At the r2SCAN, harmonic level, sodium lutetium copper sulfide (Na$_7$Lu$_8$CuS$_{16}$) [Cm, No. 8] (element: Cu) shows a one-dimensional root-mean-square displacement of copper at 298 K from r2SCAN of 0.122 angstrom.